First-principles data

We ran rVV10 on P substituting for Se in Zr2S3Se (C2/m) (1 in 6) and found that its substitution energy is 2.03 eV.